Calculated properties

| compound | system | functional | remark | result |
|---|---|---|---|---|
| GaN(0001) with 75% OH and 25% H2O on the top-layer Ga sites | Si atom (in C5H16NSi, which has no bond to the surface; bonded to 3 C and N) of reacted SiMe3(NMe2) (turned into C5H16NSi (with H from the slab, with no bond to the surface)), surface coverage 0.95 nm⁻² | HSE06 ΔSCF on r2SCAN+rVV10 geometries | its lab check passed, but had no case like this; the slab has an unscreened polarization field; the surface is metastable, as it has a lower form; the slab's own field lowers the top's lines by roughly 0.2 eV against the substrate's; other products may be lower | BE(Si 2p3/2) relative to E_vac of the surface prior to adsorption (single-line experimental calibration) 107.08 eV |
| bare β-Si3N4(10-10) | surface Si atom (bonded to 3 N and H; 0.3 Å above the adsorbate-free surface's top heavy atom) beside intact adsorbed ZnEt2, coverage 0.76 per nm² | PBEsol ΔSCF on r2SCAN+rVV10 geometries | its lab check passed, but had no case like this; at best metastable, as a reacted form is lower | BE(Si 2p3/2) relative to E_vac of the surface prior to adsorption (single-line experimental calibration) 107.15 eV; Si 2p3/2 CLS relative to the substrate component -0.12 eV |
| Si(100)-(2×1), with one OH and one H on each dimer, and every OH on the same side of the row | surface Si atom (bonded to O and 2 Si, and to I of the adsorbate; 0.8 Å below the adsorbate-free surface's top heavy atom) beside reacted HI (split into I (on Si) and H (on Si)), coverage 0.85 per nm² | HSE06 ΔSCF on r2SCAN+rVV10 geometries | its lab check passed, but had no case like this; the surface is metastable, as it has a lower form; other products may be lower | BE(Si 2p3/2) relative to E_vac of the surface prior to adsorption (single-line experimental calibration) 105.40 eV; Si 2p3/2 CLS relative to the substrate component 1.72 eV |
| bare NiSi(010), in the setting Pnma, whose b is the shortest axis | surface Si atom (bonded to 4 Ni and Si, and to C of the adsorbate; level with the adsorbate-free surface's top heavy atom) beside intact adsorbed RuCp2, coverage 0.89 per nm² | PBEsol ΔSCF on r2SCAN+rVV10 geometries | its lab check passed, but had no case like this; the thin slab distorts; the surface is metastable, as it has a lower form; partly dissociated, with a bond stretched by over 18% | E_B(Si 2p3/2) (E_F = 0, calibrated to one experimental line) 99.67 eV; Si 2p3/2 CLS relative to the substrate component -0.10 eV |
| bare, unpassivated (001) surface of the monoclinic polymorph of HfO2 | Si atom (bonded to 3 H and Si) of intact adsorbed Si2H6, surface coverage 0.95 nm⁻² | HSE06 ΔSCF on r2SCAN+rVV10 geometries | its lab check passed, but had no case like this; the surface is metastable, as it has a lower form; at best metastable, as a reacted form is lower; a bond of the surface opens | BE(Si 2p3/2) relative to E_vac of the surface prior to adsorption (single-line experimental calibration) 106.21 eV |
| bare Cu(111) | Si atom (in SiH; bonded to H, and to 4 Cu of the surface) of the adsorbed product of the step SiH2* → SiH* + H* (earlier: SiH4 dissociates at its bond to H, then the fragment gives H to the face), coverage 1.14 per nm² | PBEsol ΔSCF on r2SCAN+rVV10 geometries | its lab check passed, but had no case like this; the product may have lower forms | E_B(Si 2p3/2) (E_F = 0, calibrated to one experimental line) 99.11 eV |
| hydroxylated α-cristobalite SiO2(101) (single silanols, 4.9 OH/nm²) | Si atom (in C3H9ClSbSeSi; bonded to 3 C and Se) of the adsorbed product of the step O-SbCl2* + Se(SiMe3)2 → O-SbCl(Se(SiMe3))* + SiMe3Cl (earlier: SbCl3 binds at O-H and loses Cl as HCl), surface coverage 0.61 nm⁻² | PBEsol ΔSCF on r2SCAN+rVV10 geometries | its lab check passed, but had no case like this; the product may have lower forms; less sure, as electrons probably drifted into a level that the hole pulls down | BE(Si 2p3/2) relative to E_vac of the surface prior to adsorption (single-line experimental calibration) 105.94 eV; Si 2p3/2 CLS relative to the substrate component -2.47 eV |
| AlN(10-10), with one OH on each top Al and one H on each top N | Si atom (in Cl5Si2; bonded to 2 Cl and Si, and to O of the surface) of the adsorbed product of the step O-H* + Si2Cl6 → O-Si(SiCl3)Cl2* + HCl (SiCl3 = trichlorosilyl), coverage 1.08 per nm² | r2SCAN ΔSCF on r2SCAN+rVV10 geometries | its lab check passed, but had no case like this; the surface is metastable, as it has a lower form; the product may have lower forms | BE(Si 2p3/2) relative to E_vac of the surface prior to adsorption (single-line experimental calibration) 107.44 eV |